First-principles data

We ran HSE on a substitutional Cd impurity at the Si site (CdSi) in zinc-blende GeSi (ordered cell, defect charge -2) and found that its on-site force constant of Cd (in any direction) is 9.2 eV/Å².